[optB88-vdW//r2SCAN+rVV10] Mo (110), bare, reaction Mo(CO)6 → Mo(CO)5* + CO* at a full inhibitor layer of N,N-dimethylaniline (bound by PhNMe2 → C8H10N* + ½ H2; 2.0 per nm²), less one molecule per cell,, slab cell with a surface area of 1.54 nm² (remark: not checked against measurements): ΔE_rxn (separated reactants → adsorbed products) = -4.96 eV
[rev-vdW-DF2//r2SCAN+rVV10] bare Cu(111), reaction HfCp2Me2 → HfC11H13* + CH3* (HfCp2Me2 = bis(cyclopentadienyl)dimethylhafnium) at a full inhibitor layer of acetylacetone (enol) (bound by Hacac → C5H7O2* + ½ H2; 2.7 per nm²), less one molecule per cell,, 1.48 nm² cell (remark: not checked against measurements; the inhibitors move aside, over an unknown barrier): ΔE_rxn (separated reactants → adsorbed products) = -0.24 eV
[r2SCAN+rVV10] amorphous WO3 with 4.1 OH per nm² (a model of tungsten's native oxide), carrying the product of Ru(PhEt)(Et-chd) → Ru(PhEt)* + Et-chd, reaction Ru(PhEt)* + H2 → RuH(PhEt·H)*, slab cell with a surface area of 1.46 nm² (remark: not checked against measurements; one patch of a glass that a learned potential made; the precursor's own reaction is doubtful): ΔE_rxn (separated reactants → adsorbed products) = 0.14 eV
[ωB97M-V//r2SCAN+rVV10] amorphous MoO3 with 4.1 OH per nm² (a model of molybdenum's native oxide), reaction O-H* + MoO2Cl2 → O-MoO2Cl* + HCl at a full inhibitor layer of ethanol (bound by EtOH + OH* → C2H5O* + H2O; 3.4 per nm²), 1.46 nm² cell (remark: not checked against measurements; one patch of a glass that a learned potential made): ΔE_rxn (separated reactants → adsorbed products) = 0.38 eV
[r2SCAN+rVV10] a-HfO2 with an OH site density of 6.7 sites/nm², reaction [C5HF6O2]* + HfCl4 → Cl* + [C5HF6O2]HfCl3* at a full inhibitor layer of hexafluoroacetylacetone (enol) (bound by Hhfac + OH* → C5HO2F6* + H2O; 2.5 per nm²), less one molecule per cell,, slab cell with a surface area of 1.19 nm² (remark: not checked against measurements; in the adsorbed product the ligand only bridges to the surface; one patch of a glass that a learned potential made; the reference layer relaxed to a lower form): ΔE_rxn (separated reactants → adsorbed products) = -1.13 eV
[rev-vdW-DF2//r2SCAN+rVV10] a-SiO2 with an OH site density of 4.1 sites/nm², reaction RuCpEt(CO)2 → Ru(C5H5)Et(CO)* + CO (RuCpEt(CO)2 = dicarbonyl(cyclopentadienyl)(ethyl)ruthenium) at a full inhibitor layer of bis(dimethylamino)dimethylsilane (bound by SiMe2(NMe2)2 + H* → SiC4H12N* + C2H7N; 2.1 per nm²), slab cell with a surface area of 1.45 nm² (remark: not checked against measurements; one patch of a glass that a learned potential made; the slab has a lower form): ΔE_rxn (separated reactants → adsorbed products) = 2.10 eV, ΔEr for non-interacting reactants going to non-interacting products = 2.24 eV
[rev-vdW-DF2//r2SCAN+rVV10] clean TiN (100) facet, reaction [C4H6O2]H* + RuO4 → [C4H6O2]ORuO2(OH)* at a full inhibitor layer of butanoic acid (bound by nPrCOOH → C4H7O2* + ½ H2; 5.6 per nm²), slab cell with a surface area of 1.78 nm² (remark: not checked against measurements): ΔE_rxn (separated reactants → adsorbed products) = -0.74 eV
[ωB97M-V//r2SCAN+rVV10] (0001) facet of hexagonal La2O3 bearing 10.0 hydroxyl (OH) groups per square nanometer, reaction O-H* + MoCl5 → O-MoCl4* + HCl, slab cell with a surface area of 1.20 nm² (remark: not checked against measurements; the slab has a lower form; the surface has many forms, and lower ones may exist): ΔE_rxn (separated reactants → adsorbed products) = -3.27 eV, ΔEr for non-interacting reactants going to non-interacting products = -3.15 eV, energy of desorption of the volatile product = 0.13 eV
[r2SCAN+rVV10] W (110), bare, reaction [C6H5O]* + Hf(NMe2)4 → NMe2* + [C6H5O]Hf(NMe2)3* (Hf(NMe2)4 = tetrakis(dimethylamido)hafnium) at a full inhibitor layer of phenol (bound by phenol → C6H5O* + ½ H2; 2.7 per nm²), slab cell with a surface area of 1.48 nm² (remark: not checked against measurements): ΔE_rxn (separated reactants → adsorbed products) = -0.46 eV
[RPBE//r2SCAN+rVV10] Ru (0001), bare, reaction C8H10N* + H2 → PhNMe2 + H* at a full inhibitor layer of N,N-dimethylaniline (bound by PhNMe2 → C8H10N* + ½ H2; 1.9 per nm²), slab cell with a surface area of 1.57 nm² (remark: r2SCAN+rVV10 missed its lab check on layers' densities and losses): ΔE_rxn (separated reactants → adsorbed products) = -0.44 eV, ΔEr for non-interacting reactants going to non-interacting products = -1.26 eV, energy of desorption of the volatile product = -0.83 eV
[r2SCAN+rVV10] hydroxylated wurtzite ZnO(0001), with 5.6 bridging OH per nm², reaction MoO2Cl2 → MoO2Cl* + Cl* at a full inhibitor layer of aniline (bound by aniline + OH* → C6H6N* + H2O; 4.9 per nm²), less one molecule per cell,, 1.44 nm² cell (remark: not checked against measurements; in the adsorbed product the ligand only bridges to the surface; other bonds change too; the polar slab has an unscreened field): ΔE_rxn (separated reactants → adsorbed products) = -1.63 eV
[optB88-vdW//r2SCAN+rVV10] Si(110):H with one Si–H bond per top-layer atom, reaction Si-H* + MoOCl4 → Si-Cl* + MoHOCl3, slab cell with a surface area of 1.25 nm² (remark: not checked against measurements; the gaseous product is hardly bound there): ΔE_rxn (separated reactants → adsorbed products) = -0.20 eV
[optB88-vdW//r2SCAN+rVV10] clean (001) surface of C54-TiSi2, reaction C5H4N* + H2 → pyridine + H* at a full inhibitor layer of pyridine (bound by pyridine → C5H4N* + H*; 3.8 per nm²), slab cell with a surface area of 1.57 nm² (remark: r2SCAN+rVV10 missed its lab check on layers' densities and losses; other bonds change too; the slab has a lower form): ΔE_rxn (separated reactants → adsorbed products) = 0.50 eV, ΔEr for non-interacting reactants going to non-interacting products = 1.94 eV, energy of desorption of the volatile product = 1.44 eV
[r2SCAN+rVV10] Ge(100)-(2×1), with one H on each dimer atom, reaction Ge-H* + B2H6 → Ge-B2H5* + H2, 1.28 nm² cell (remark: not checked against measurements; other bonds change too): ΔE_rxn (separated reactants → adsorbed products) = -0.11 eV, ΔEr for non-interacting reactants going to non-interacting products = -0.06 eV, energy of desorption of the volatile product = 0.04 eV
[optB88-vdW//r2SCAN+rVV10] a-Si3N4 slab terminated by NH2 (4.3 nm⁻²) and NH (4.3 nm⁻²), reaction [C6H5O]* + MoCl5 → Cl* + [C6H5O]MoCl4 at a full inhibitor layer of phenol (bound by phenol → C6H5O* + H*; 1.7 per nm²), less one molecule per cell,, slab cell with a surface area of 1.16 nm² (remark: not checked against measurements; its edge-sharing tetrahedra may be unusually reactive; one patch of a glass that a learned potential made; the slab has a lower form): ΔE_rxn (separated reactants → adsorbed products) = -1.11 eV, ΔEr for non-interacting reactants going to non-interacting products = -0.01 eV
[r2SCAN+rVV10] pristine cubic TaN(100), distorted, reaction aniline → NHPh* + H* (by N-H scission, with the H going to the surface's N), slab cell with a surface area of 1.54 nm² (remark: not checked against measurements; a structure isn't fully relaxed; the ideal slab's distortion is peculiar to this cell): ΔE_rxn (separated reactants → adsorbed products, surface annealed) = -1.90 eV